First-principles data

formula  space group  system  functional  remark  result
ScGaN2  P3m1, no. 156  -2% biaxial strain in the (11-20) plane  BLYP  -  E_strain 7.883 meV/atom; mean in-plane stress σ∥ (positive = tensile) -4.545 GPa
Ca2PI  R-3m, no. 166  +2.4% uniaxial strain along [11-20], other dimensions held  PBE+D3(BJ)  doubtful  electron band mass 0.44 m_0
W2Se3Te  Imm2, no. 44  -0.5% biaxial strain in the (010) plane  PET-MAD-S 1.6+D3(BJ) (machine-learned potential)  -  mean atomic volume 21.9 Å³ per atom
KLiSe  P4/nmm, no. 129  +1.6% uniaxial strain along [100], other dimensions held  PBE+D4  -  E_strain 0.977 meV/atom; uniaxial stress (tension positive) 0.797 GPa